DFT results

HSE06 on r2SCAN geometries run on amorphous InGaZnO4 of low density (5.53 g/cm³), O atom (bonded to 2 Ga and 1 Zn; 2.57 Å from the defect) at an O vacancy holding two H (charge 0; as two H on metals; the missing O was bonded to 1 In, 1 Ga and 1 Zn; nearest metals Zn at 2.6 Å, In at 2.6 Å, Ga at 2.7 Å, Zn at 2.9 Å and Zn at 3.2 Å) (remark: such values missed their lab check; a learned potential made the glass) finished: quadrupole coupling C_Q of ¹⁷O = 5.60 MHz